Simulation summary

DFT (r2SCAN) run on La₂Pa₂TiN₅ [Immm] finished: site magnetic moment (max.) = 0.09 μB, magnetization = 0.07 T, magnitude of the spin polarisation P at the Fermi energy = 18 %, energy by which FM order is favored over the best competing order = 8 meV per magnetic atom
r2SCAN+rVV10 run on La₄Sb₃Te [Pmmm] finished: K_0 = 59 GPa